{"formula": "ordered HfSSe0.5Te0.5", "case": "two-dimensional structure, strained +2.4% along both in-plane axes", "xc": "SevenNet-l3i5 (machine-learned potential)", "energy relative to the unstrained cell [meV/atom]": 9.983, "mean in-plane stress, positive in tension [N/m]": 1.575}
{"formula": "Y2ScAlO6", "sg": "P-6m2", "case": "-0.5% biaxial strain in the (0001) plane", "xc": "r2SCAN meta-GGA", "energy relative to the unstrained cell [meV/atom]": 0.534, "mean in-plane stress, positive in tension [GPa]": -1.366}
{"formula": "ordered MgGe0.5Si0.5O3", "sg": "Cc", "case": "+2.4% equibiaxial strain in (010)", "xc": "SevenNet-0 (machine-learned potential)", "energy relative to the unstrained cell [meV/atom]": 7.796, "mean in-plane stress, positive in tension [GPa]": 4.630}
{"formula": "hexagonal VBaSe3", "sg": "P63/mmc", "case": "(0001) biaxial strain, ε_∥ = +3%, ε_⊥ = 0", "xc": "MACE-MPA-0 (machine-learned potential)", "energy relative to the unstrained cell [meV/atom]": 11.35, "mean in-plane stress, positive in tension [GPa]": 2.248}
{"formula": "Ba3GeO5", "sg": "I4/mcm", "case": "+1% equibiaxial strain in (001)", "xc": "PET-OMat-S (machine-learned potential)", "energy relative to the unstrained cell [meV/atom]": 0.967, "mean in-plane stress, positive in tension [GPa]": 0.862}
{"formula": "SnHfS2Se2", "sg": "P3m1", "case": "(0001) biaxial strain, ε_∥ = -4.5%, ε_⊥ = 0", "xc": "PET-MAD-S 1.6+D3(BJ) (machine-learned potential)", "energy relative to the unstrained cell [meV/atom]": 52.74, "mean in-plane stress, positive in tension [GPa]": -8.292}
{"formula": "h-BN", "sg": "P63/mmc", "case": "+2% uniaxial strain along [1-100], other dimensions held", "xc": "GFN1-xTB (tight binding)", "energy relative to the unstrained cell [meV/atom]": 9.328, "uniaxial stress, positive in tension [GPa]": 15.98}
{"formula": "PdAuAg6", "sg": "P4/mmm", "case": "-1% uniaxial strain along [001]", "xc": "SevenNet-0 (machine-learned potential)", "energy relative to the unstrained cell [meV/atom]": 0.170, "uniaxial stress, positive in tension [GPa]": -0.307}
{"formula": "h-ScN", "sg": "P63/mmc", "case": "-2% uniaxial strain along [0001]", "xc": "GGA-PBEsol", "energy relative to the unstrained cell [meV/atom]": 6.242, "uniaxial stress, positive in tension [GPa]": -7.666}
{"formula": "ordered Ge0.25Si0.75O2", "sg": "Cmmm", "case": "+1% equibiaxial strain in (001)", "xc": "MACE-MPA-0 (machine-learned potential)", "energy relative to the unstrained cell [meV/atom]": 2.170, "mean in-plane stress, positive in tension [GPa]": 4.009}
{"formula": "SnGeTe2", "sg": "Cm", "case": "+1.2% shear strain between [001] and [010]", "xc": "PW91", "energy relative to the unstrained cell [meV/atom]": 0.425, "shear stress [GPa]": 0.370}
{"formula": "C", "case": "sheet, +4% uniaxial strain in its plane, at right angles to a shortest lattice vector", "xc": "LCBOP (force field)", "energy relative to the unstrained cell [meV/atom]": 38.22, "uniaxial stress, positive in tension [N/m]": 11.40}
{"formula": "ordered Mg0.5Zn0.5O", "sg": "Cm", "case": "uniaxial strain ε = +4.5% along [001]", "xc": "SevenNet-0 (machine-learned potential)", "energy relative to the unstrained cell [meV/atom]": 8.999, "uniaxial stress, positive in tension [GPa]": 5.359}
{"formula": "In2Ga3AlN6", "sg": "Cm", "case": "+1.5% biaxial strain in the (001) plane", "xc": "SevenNet-l3i5 (machine-learned potential)", "energy relative to the unstrained cell [meV/atom]": 4.686, "mean in-plane stress, positive in tension [GPa]": 3.815}
{"formula": "ordered GaP0.5As0.5", "sg": "Cm", "case": "uniaxial strain ε = +1.5% along [100]", "xc": "GFN1-xTB (tight binding)", "energy relative to the unstrained cell [meV/atom]": 1.443, "uniaxial stress, positive in tension [GPa]": 1.336}
{"formula": "ordered BaZr0.5Ti0.5O3", "sg": "Fm-3m", "case": "+0.8% equibiaxial strain in (110)", "xc": "rigid-ion Morse (force field)", "energy relative to the unstrained cell [meV/atom]": 1.761, "mean in-plane stress, positive in tension [GPa]": 2.543}